Computed values

wurtzite AlN in P63mc, Ga on Al's site next to a vacancy of Al, charge -3 | r2SCAN | Bader charge of one Al atom 3.8 Å from the defect center 2.41 e | Bader charge of one Al atom 4.0 Å from the defect center 2.41 e | Al Bader charge (mean of 2 atoms, 4.4 Å from defect centre) 2.42 e